HSE06 run on ferroelectric LiTaO₃, Pd_Ta (remark: a further charge may be stable) finished: highest stable charge = 2 e, lowest stable charge = -5 e